We ran r²SCAN on a Zn atom (bonded to 4 O; 3.53 Å from the defect) at an O vacancy holding one H (charge +1; as H on metal; the missing O was bonded to 4 Zn; nearest metals Zn at 1.6 Å, Zn at 2.0 Å, Zn at 2.1 Å, Zn at 2.9 Å and Zn at 3.5 Å) in non-crystalline Ga-Zn oxide of metal composition Ga:Zn = 1:5 (remark: not checked against measurements; a learned potential made the glass; without the cell's charged background, about 0.2 eV higher per unit of positive charge; with the core hole its sign may differ) and found that its initial-state chemical shift of the Zn 1s binding energy from its mean in the defect-free film is -0.02 eV and its Zn 1s binding energy shift in the initial-state approximation, relative to the same atom without the defect is -0.09 eV.
When a Zn atom (bonded to 5 O; 3.59 Å from the defect) at interstitial H (charge -1; as H on metal; nearest metals In at 1.9 Å, In at 2.0 Å, In at 2.9 Å, Zn at 3.1 Å and Zn at 3.4 Å) in non-crystalline In-Zn oxide of metal composition In:Zn = 5:1 is calculated with r²SCAN (remark: not checked against measurements; a learned potential made the glass; usually not the lowest form at this charge; without the cell's charged background, about 0.2 eV higher per unit of positive charge; with the core hole its sign may differ), the initial-state chemical shift of the Zn 1s binding energy from its mean in the defect-free film is 0.07 eV and the Zn 1s binding energy shift in the initial-state approximation, relative to the same atom without the defect is -0.03 eV.
When a Zn atom (bonded to 4 O; 3.23 Å from the defect) at interstitial H (charge -1; as a hydroxyl; nearest metals Ga at 2.5 Å, In at 2.7 Å, Ga at 2.9 Å, In at 2.9 Å and Ga at 3.1 Å) in a-In–Ga–Zn–O with cation ratio In:Ga:Zn = 2:3:1 is calculated with r²SCAN (remark: not checked against measurements; a learned potential made the glass; metals trap two of the electrons, and in HSE06 such forms are almost never as stable as charge +1; without the cell's charged background, about 0.2 eV higher per unit of positive charge; with the core hole its sign may differ), the initial-state chemical shift of the Zn 1s binding energy from its mean in the defect-free film is -0.45 eV and the Zn 1s binding energy shift in the initial-state approximation, relative to the same atom without the defect is -0.02 eV.
When a Zn atom (bonded to 5 O; 2.90 Å from the defect) at an O vacancy (charge +2; the missing O was bonded to 4 Zn; nearest metals Zn at 1.9 Å, Zn at 2.1 Å, Zn at 2.4 Å, Zn at 2.9 Å and Zn at 2.9 Å) in non-crystalline In-Zn oxide of metal composition In:Zn = 1:3 is calculated with r²SCAN (remark: not checked against measurements; a learned potential made the glass; without the cell's charged background, about 0.2 eV higher per unit of positive charge; with the core hole its sign may differ), the initial-state chemical shift of the Zn 1s binding energy from its mean in the defect-free film is -0.42 eV and the Zn 1s binding energy shift in the initial-state approximation, relative to the same atom without the defect is -0.36 eV.
When a Zn atom (bonded to 4 O; 2.44 Å from the defect) at an O vacancy holding two H (charge +2; as one H on metal and a hydroxyl; the missing O was bonded to 1 Ga and 3 Zn; nearest metals Ga at 1.7 Å, Zn at 2.1 Å, Zn at 2.3 Å, Zn at 2.9 Å and Ga at 3.4 Å) in non-crystalline Ga-Zn oxide of metal composition Ga:Zn = 1:2 is calculated with r²SCAN (remark: not checked against measurements; a learned potential made the glass; without the cell's charged background, about 0.2 eV higher per unit of positive charge; with the core hole its sign may differ), the initial-state chemical shift of the Zn 1s binding energy from its mean in the defect-free film is 0.56 eV and the Zn 1s binding energy shift in the initial-state approximation, relative to the same atom without the defect is 0.66 eV.
We ran r²SCAN on a Zn atom (bonded to 4 O; 3.91 Å from the defect) at interstitial H (charge -1; as H on metal; nearest metals Zn at 1.6 Å, In at 1.9 Å, In at 3.1 Å, In at 3.3 Å and Zn at 3.5 Å) in a-In–Ga–Zn–O with cation ratio In:Ga:Zn = 2:1:3 (remark: not checked against measurements; a learned potential made the glass; usually not the lowest form at this charge; without the cell's charged background, about 0.2 eV higher per unit of positive charge; with the core hole its sign may differ) and found that its initial-state chemical shift of the Zn 1s binding energy from its mean in the defect-free film is -0.18 eV and its Zn 1s binding energy shift in the initial-state approximation, relative to the same atom without the defect is -0.05 eV.
We ran r²SCAN on a Zn atom (bonded to 4 O; 3.46 Å from the defect) at an O vacancy (charge 0; the missing O was bonded to 2 Ga and 1 Zn; nearest metals Ga at 1.5 Å, Ga at 1.6 Å, Zn at 2.4 Å, Ga at 3.3 Å and Zn at 3.5 Å) in a-In–Ga–Zn–O with cation ratio In:Ga:Zn = 1:3:6 (remark: not checked against measurements; a learned potential made the glass; with the core hole its sign may differ) and found that its initial-state chemical shift of the Zn 1s binding energy from its mean in the defect-free film is 0.13 eV and its Zn 1s binding energy shift in the initial-state approximation, relative to the same atom without the defect is 0.35 eV.
We ran r²SCAN on a Zn atom (bonded to 4 O; 3.49 Å from the defect) at interstitial H (charge +1; as a hydroxyl; nearest metals Zn at 2.3 Å, Zn at 2.3 Å, Zn at 2.6 Å, Zn at 2.6 Å and Zn at 2.7 Å) in non-crystalline In-Zn oxide of metal composition In:Zn = 1:5 (remark: not checked against measurements; a learned potential made the glass; without the cell's charged background, about 0.2 eV higher per unit of positive charge; with the core hole its sign may differ) and found that its initial-state chemical shift of the Zn 1s binding energy from its mean in the defect-free film is 0.19 eV and its Zn 1s binding energy shift in the initial-state approximation, relative to the same atom without the defect is -0.15 eV.
When a Zn atom (bonded to 5 O; to 4 O without the defect; 2.50 Å from the defect) at interstitial H (charge +1; as a hydroxyl; nearest metals Zn at 2.5 Å, Ga at 2.5 Å, Zn at 2.5 Å, Zn at 2.6 Å and Ga at 2.8 Å) in non-crystalline Ga-Zn oxide of metal composition Ga:Zn = 1:1 is calculated with r²SCAN (remark: not checked against measurements; a learned potential made the glass; includes a lasting rearrangement of the glass; without the cell's charged background, about 0.2 eV higher per unit of positive charge; with the core hole its sign may differ), the initial-state chemical shift of the Zn 1s binding energy from its mean in the defect-free film is 0.32 eV and the Zn 1s binding energy shift in the initial-state approximation, relative to the same atom without the defect is 0.28 eV.
We ran r²SCAN on a Zn atom (neighbours O at 1.96, 1.96 and 1.97 Å; H at 1.62 Å; nearest metal Ga at 2.91 Å; 1.62 Å from the defect) at an O vacancy holding two H (charge 0; as two H on metals; the missing O was bonded to 1 In and 2 Zn; nearest metals Zn at 2.0 Å, In at 2.0 Å, Zn at 2.3 Å, In at 3.2 Å and Ga at 3.5 Å) in amorphous In-Ga-Zn oxide (In:Ga:Zn = 3:1:2) (remark: not checked against measurements; a learned potential made the glass; with the core hole its sign may differ) and found that its initial-state chemical shift of the Zn 1s binding energy from its mean in the defect-free film is 0.34 eV and its Zn 1s binding energy shift in the initial-state approximation, relative to the same atom without the defect is 0.72 eV.
When a Zn atom (bonded to 3 O; to 4 O without the defect; 2.88 Å from the defect) at an O vacancy (charge +2; the missing O was bonded to 1 In and 3 Zn; nearest metals Zn at 2.2 Å, In at 2.3 Å, Zn at 2.3 Å, Zn at 2.9 Å and Zn at 3.7 Å) in amorphous In-Ga-Zn oxide (In:Ga:Zn = 5:1:6) is calculated with r²SCAN (remark: not checked against measurements; a learned potential made the glass; includes a lasting rearrangement of the glass; without the cell's charged background, about 0.2 eV higher per unit of positive charge; with the core hole its sign may differ), the initial-state chemical shift of the Zn 1s binding energy from its mean in the defect-free film is 0.99 eV and the Zn 1s binding energy shift in the initial-state approximation, relative to the same atom without the defect is 0.86 eV.
When a Zn atom (bonded to 4 O; 2.34 Å from the defect) at interstitial H (charge -1; as H on metal; nearest metals Ga at 1.7 Å, Zn at 1.8 Å, Zn at 2.3 Å, Ga at 2.4 Å and Ga at 3.5 Å) in a-In–Ga–Zn–O with cation ratio In:Ga:Zn = 1:1:2 is calculated with r²SCAN (remark: not checked against measurements; a learned potential made the glass; usually not the lowest form at this charge; without the cell's charged background, about 0.2 eV higher per unit of positive charge; with the core hole its sign may differ), the initial-state chemical shift of the Zn 1s binding energy from its mean in the defect-free film is -0.32 eV and the Zn 1s binding energy shift in the initial-state approximation, relative to the same atom without the defect is 0.12 eV.
When a Zn atom (neighbours O at 1.93, 1.98, 2.02 and 2.11 Å; nearest metal Ga at 2.75 Å; 2.3 Å from the defect) at interstitial H (charge +1; as a hydroxyl; nearest metals Zn at 2.3 Å, Zn at 2.6 Å, In at 2.7 Å, Ga at 2.7 Å and Zn at 2.7 Å) in amorphous InGaZnO4 (cooled at 270 K/ps) is calculated with r²SCAN (remark: not checked against measurements; a learned potential made the glass; without the cell's charged background, about 0.2 eV higher per unit of positive charge; with the core hole its sign may differ), the initial-state chemical shift of the Zn 1s binding energy from its mean in the defect-free film is 0.47 eV and the Zn 1s binding energy shift in the initial-state approximation, relative to the same atom without the defect is 0.41 eV.
When a Zn atom (bonded to 4 O; 3.88 Å from the defect) at an O vacancy (charge 0; the missing O was bonded to 4 Zn; nearest metals Zn at 1.6 Å, Zn at 1.9 Å, Zn at 1.9 Å, Zn at 3.0 Å and In at 3.6 Å) in a-In–Ga–Zn–O with cation ratio In:Ga:Zn = 1:1:4 is calculated with r²SCAN (remark: not checked against measurements; a learned potential made the glass; with the core hole its sign may differ), the initial-state chemical shift of the Zn 1s binding energy from its mean in the defect-free film is 0.06 eV and the Zn 1s binding energy shift in the initial-state approximation, relative to the same atom without the defect is -0.15 eV.
We ran r²SCAN on a Zn atom (bonded to 4 O; 3.70 Å from the defect) at interstitial H (charge -1; as a hydroxyl; nearest metals Zn at 2.6 Å, Zn at 2.6 Å, In at 2.7 Å, In at 2.7 Å and Zn at 3.0 Å) in non-crystalline In-Zn oxide of metal composition In:Zn = 1:1 (remark: not checked against measurements; a learned potential made the glass; it may ionize in a larger cell; metals trap two of the electrons, and in HSE06 such forms are almost never as stable as charge +1; includes a lasting rearrangement of the glass; without the cell's charged background, about 0.2 eV higher per unit of positive charge; with the core hole its sign may differ) and found that its initial-state chemical shift of the Zn 1s binding energy from its mean in the defect-free film is -0.05 eV and its Zn 1s binding energy shift in the initial-state approximation, relative to the same atom without the defect is -0.01 eV.
When a Zn atom (bonded to 5 O; 3.29 Å from the defect) at an O vacancy holding two H (charge +2; as one H on metal and a hydroxyl; the missing O was bonded to 3 In and 1 Zn; nearest metals Zn at 1.9 Å, In at 2.1 Å, In at 2.2 Å, Ga at 3.7 Å and In at 3.8 Å) in a-In–Ga–Zn–O with cation ratio In:Ga:Zn = 2:1:2 is calculated with r²SCAN (remark: not checked against measurements; a learned potential made the glass; without the cell's charged background, about 0.2 eV higher per unit of positive charge; with the core hole its sign may differ), the initial-state chemical shift of the Zn 1s binding energy from its mean in the defect-free film is -0.18 eV and the Zn 1s binding energy shift in the initial-state approximation, relative to the same atom without the defect is 0.09 eV.
When a Zn atom (bonded to 4 O; 3.50 Å from the defect) at an O vacancy holding one H (charge -1; as H on metal; the missing O was bonded to 1 In and 2 Ga; nearest metals In at 1.8 Å, Ga at 1.8 Å, Ga at 2.4 Å, Ga at 3.2 Å and Ga at 3.3 Å) in a-In–Ga–Zn–O with cation ratio In:Ga:Zn = 1:4:1 is calculated with r²SCAN (remark: not checked against measurements; a learned potential made the glass; metals trap two of the electrons, and in HSE06 such forms are almost never as stable as charge +1; without the cell's charged background, about 0.2 eV higher per unit of positive charge; with the core hole its sign may differ), the initial-state chemical shift of the Zn 1s binding energy from its mean in the defect-free film is 0.09 eV and the Zn 1s binding energy shift in the initial-state approximation, relative to the same atom without the defect is -0.09 eV.
We ran r²SCAN on a Zn atom (with a share of the trapped electrons; neighbours O at 2.01, 2.09 and 2.11 Å; nearest metal Ga at 2.65 Å; 1.59 Å from the defect) at an O vacancy (charge 0; the missing O was bonded to 1 In, 1 Ga and 1 Zn; nearest metals Zn at 1.6 Å, Ga at 1.6 Å, In at 2.2 Å, Ga at 3.2 Å and Ga at 3.7 Å) in amorphous In-Ga-Zn oxide (In:Ga:Zn = 3:2:1) (remark: not checked against measurements; a learned potential made the glass; with the core hole its sign may differ) and found that its initial-state chemical shift of the Zn 1s binding energy from its mean in the defect-free film is 0.89 eV and its Zn 1s binding energy shift in the initial-state approximation, relative to the same atom without the defect is 0.57 eV.
When a Zn atom (bonded to 3 O; to 4 O without the defect; 3.83 Å from the defect) at an O vacancy holding one H (charge -1; as H on metal; the missing O was bonded to 4 In; nearest metals In at 1.7 Å, In at 1.8 Å, In at 2.2 Å, In at 2.4 Å and Zn at 3.2 Å) in a-In–Ga–Zn–O with cation ratio In:Ga:Zn = 5:1:3 is calculated with r²SCAN (remark: not checked against measurements; a learned potential made the glass; it may ionize in a larger cell; metals trap two of the electrons, and in HSE06 such forms are almost never as stable as charge +1; without the cell's charged background, about 0.2 eV higher per unit of positive charge; with the core hole its sign may differ), the initial-state chemical shift of the Zn 1s binding energy from its mean in the defect-free film is 0.52 eV and the Zn 1s binding energy shift in the initial-state approximation, relative to the same atom without the defect is 0.25 eV.
We ran r²SCAN on a Zn atom (bonded to 4 O; 3.83 Å from the defect) at interstitial H (charge -1; as H on metal; nearest metals Zn at 1.8 Å, In at 1.9 Å, In at 2.3 Å, Zn at 2.8 Å and Zn at 3.2 Å) in non-crystalline In-Zn oxide of metal composition In:Zn = 1:2 (remark: not checked against measurements; a learned potential made the glass; usually not the lowest form at this charge; includes a lasting rearrangement of the glass; without the cell's charged background, about 0.2 eV higher per unit of positive charge; with the core hole its sign may differ) and found that its initial-state chemical shift of the Zn 1s binding energy from its mean in the defect-free film is -0.09 eV and its Zn 1s binding energy shift in the initial-state approximation, relative to the same atom without the defect is 0.09 eV.
When a Zn atom (bonded to 4 O; 3.74 Å from the defect) at interstitial H (charge -1; as a hydroxyl; nearest metals Ga at 2.3 Å, Ga at 2.4 Å, Ga at 2.6 Å, Zn at 2.7 Å and Ga at 3.1 Å) in non-crystalline Ga-Zn oxide of metal composition Ga:Zn = 5:1 is calculated with r²SCAN (remark: not checked against measurements; a learned potential made the glass; metals trap two of the electrons; without the cell's charged background, about 0.2 eV higher per unit of positive charge; with the core hole its sign may differ), the initial-state chemical shift of the Zn 1s binding energy from its mean in the defect-free film is 0.48 eV and the Zn 1s binding energy shift in the initial-state approximation, relative to the same atom without the defect is 0.04 eV.
We ran r²SCAN on a Zn atom (neighbours O at 1.89, 1.91 and 2.06 Å; H at 1.66 Å; nearest metal In at 2.88 Å; 1.66 Å from the defect) at an O vacancy with one H 3.4 Å away (charge -1; as H on metal; the missing O was bonded to 3 In and 1 Zn; the metals nearest to the vacant site are Ga at 1.6 Å, In at 1.7 Å, In at 2.4 Å, Zn at 3.0 Å and In at 3.6 Å) in amorphous In-Ga-Zn oxide (In:Ga:Zn = 2:1:1) (remark: not checked against measurements; a learned potential made the glass; metals trap two of the electrons, and in HSE06 such forms are almost never as stable as charge +1; without the cell's charged background, about 0.2 eV higher per unit of positive charge; with the core hole its sign may differ) and found that its initial-state chemical shift of the Zn 1s binding energy from its mean in the defect-free film is 0.55 eV and its Zn 1s binding energy shift in the initial-state approximation, relative to the same atom without the defect is 0.66 eV.
We ran r²SCAN on a Zn atom (bonded to 4 O; 3.11 Å from the defect) at an O vacancy holding one H (charge +1; as H on metal; the missing O was bonded to 4 In; nearest metals In at 2.1 Å, In at 2.3 Å, In at 2.3 Å, In at 2.5 Å and In at 3.1 Å) in a-In–Ga–Zn–O with cation ratio In:Ga:Zn = 3:1:1 (remark: not checked against measurements; a learned potential made the glass; without the cell's charged background, about 0.2 eV higher per unit of positive charge; with the core hole its sign may differ) and found that its initial-state chemical shift of the Zn 1s binding energy from its mean in the defect-free film is -0.10 eV and its Zn 1s binding energy shift in the initial-state approximation, relative to the same atom without the defect is -0.01 eV.
We ran r²SCAN on a Zn atom (bonded to 5 O; 3.36 Å from the defect) at interstitial H (charge +1; as a hydroxyl; nearest metals In at 2.5 Å, In at 2.6 Å, In at 2.6 Å, In at 2.7 Å and In at 3.2 Å) in a-In–Ga–Zn–O with cation ratio In:Ga:Zn = 10:1:1 (remark: not checked against measurements; a learned potential made the glass; without the cell's charged background, about 0.2 eV higher per unit of positive charge; with the core hole its sign may differ) and found that its initial-state chemical shift of the Zn 1s binding energy from its mean in the defect-free film is -0.15 eV and its Zn 1s binding energy shift in the initial-state approximation, relative to the same atom without the defect is 0.22 eV.